DFT results

Co3HfB2 [P6/mmm, #191], after r2SCAN structural relaxation; r²SCAN with spin–orbit coupling + Boltzmann transport with a constant mean free path (remark: not checked against measurements; the lattice has imaginary phonons at 295 K in one or more functionals); transverse orbital magnetoresistance Δρ/ρ (averaged over three axes, with field times mean free path at 100 T nm) 1.9 %; transverse orbital magnetoresistance Δρ/ρ (averaged over three axes, with field times mean free path at 1000 T nm) 41 %; longitudinal orbital magnetoresistance Δρ/ρ (averaged over three axes, with field times mean free path at 100 T nm) 1.1 %; longitudinal orbital magnetoresistance Δρ/ρ (averaged over three axes, with field times mean free path at 1000 T nm) 19 %
Ni4La3Si4 [Immm, #71], r2SCAN-relaxed structure, a < b < c; r²SCAN + Boltzmann transport with a constant mean free path (remark: not checked against measurements); transverse orbital magnetoresistance Δρ/ρ (averaged over three axes, with field times mean free path at 100 T nm) 2.8 %; transverse orbital magnetoresistance Δρ/ρ (averaged over three axes, with field times mean free path at 1000 T nm) 65 %; longitudinal orbital magnetoresistance Δρ/ρ (averaged over three axes, with field times mean free path at 100 T nm) 0.94 %; longitudinal orbital magnetoresistance Δρ/ρ (averaged over three axes, with field times mean free path at 1000 T nm) 15 %
AgPt5P [P4/mmm, #123], after r2SCAN structural relaxation; r²SCAN with spin–orbit coupling + Boltzmann transport with a constant mean free path (remark: not checked against measurements; the lattice has imaginary phonons at 295 K in one or more functionals); transverse orbital magnetoresistance Δρ/ρ (averaged over three axes, with field times mean free path at 100 T nm) 1.4 %; transverse orbital magnetoresistance Δρ/ρ (averaged over three axes, with field times mean free path at 1000 T nm) 47 %; longitudinal orbital magnetoresistance Δρ/ρ (averaged over three axes, with field times mean free path at 100 T nm) 0.55 %; longitudinal orbital magnetoresistance Δρ/ρ (averaged over three axes, with field times mean free path at 1000 T nm) 16 %
Bi2CoHf6 [P-62m, #189], after r2SCAN structural relaxation; r²SCAN + Boltzmann transport with a constant mean free path (remark: not checked against measurements); transverse orbital magnetoresistance Δρ/ρ (averaged over three axes, with field times mean free path at 100 T nm) 0.69 %; transverse orbital magnetoresistance Δρ/ρ (averaged over three axes, with field times mean free path at 1000 T nm) 28 %; longitudinal orbital magnetoresistance Δρ/ρ (averaged over three axes, with field times mean free path at 100 T nm) 0.44 %; longitudinal orbital magnetoresistance Δρ/ρ (averaged over three axes, with field times mean free path at 1000 T nm) 20 %
Be4B [P4/nmm, #129], after r2SCAN structural relaxation; HSE06 + Boltzmann transport with a constant mean free path (remark: not checked against measurements); transverse orbital magnetoresistance Δρ/ρ (averaged over three axes, with field times mean free path at 100 T nm) 0.23 %; transverse orbital magnetoresistance Δρ/ρ (averaged over three axes, with field times mean free path at 1000 T nm) 11 %; longitudinal orbital magnetoresistance Δρ/ρ (averaged over three axes, with field times mean free path at 100 T nm) 0.087 %; longitudinal orbital magnetoresistance Δρ/ρ (averaged over three axes, with field times mean free path at 1000 T nm) 4.5 %
Ga4Nb5 [P63/mcm, #193], after r2SCAN structural relaxation; r²SCAN with spin–orbit coupling + Boltzmann transport with a constant mean free path (remark: not checked against measurements); transverse orbital magnetoresistance Δρ/ρ (averaged over three axes, with field times mean free path at 100 T nm) 5.4 %; transverse orbital magnetoresistance Δρ/ρ (averaged over three axes, with field times mean free path at 1000 T nm) 110 %; longitudinal orbital magnetoresistance Δρ/ρ (averaged over three axes, with field times mean free path at 100 T nm) 1.8 %; longitudinal orbital magnetoresistance Δρ/ρ (averaged over three axes, with field times mean free path at 1000 T nm) 22 %
Bi5ZnK6 [Pmmn, #59], r2SCAN-optimized geometry with lattice parameters a < c < b; r²SCAN with spin–orbit coupling + Boltzmann transport with a constant mean free path (remark: not checked against measurements; without dispersion, so weakly bound layers or chains may lie too far apart; its Fermi surface is small, so slight doping could change this greatly); transverse orbital magnetoresistance Δρ/ρ (averaged over three axes, with field times mean free path at 100 T nm) 2.4 %; transverse orbital magnetoresistance Δρ/ρ (averaged over three axes, with field times mean free path at 1000 T nm) 140 %; longitudinal orbital magnetoresistance Δρ/ρ (averaged over three axes, with field times mean free path at 100 T nm) 0.71 %; longitudinal orbital magnetoresistance Δρ/ρ (averaged over three axes, with field times mean free path at 1000 T nm) 14 %
NiSrSi3 [I4mm, #107], after r2SCAN structural relaxation; r²SCAN with spin–orbit coupling + Boltzmann transport with a constant mean free path (remark: not checked against measurements); transverse orbital magnetoresistance Δρ/ρ (averaged over three axes, with field times mean free path at 100 T nm) 1.4 %; transverse orbital magnetoresistance Δρ/ρ (averaged over three axes, with field times mean free path at 1000 T nm) 35 %; longitudinal orbital magnetoresistance Δρ/ρ (averaged over three axes, with field times mean free path at 100 T nm) 0.65 %; longitudinal orbital magnetoresistance Δρ/ρ (averaged over three axes, with field times mean free path at 1000 T nm) 14 %